First-principles data

Crystal; Space group; System; Method; Remark; Gallium-69 contact hyperfine constant [MHz]; b(⁶⁹Ga) (axial hf term, A∥ = a + 2b) [MHz]
wurtzite GaN; P63mc; Fe on Ga's site next to Li on Ga's site, charge -2, spin 5/2, about Cs symmetry, nucleus: Ga with 4 N at 1.88 to 1.98 Å, 3.15 Å from the atom with the most spin, mean of 2 alike; r2SCAN on HSE06 geometries; "the isotropic part lacks core polarization; in a test radical the isotropic part was over 25% off the all-electron value"; 6.95; 0.88